{"formula": "NiO2", "case": "ultrathin sheet", "xc": "SCAN", "remark": "without LO-TO splitting", "maximum zone-center phonon frequency (no LO-TO splitting) [cm-1]": 704}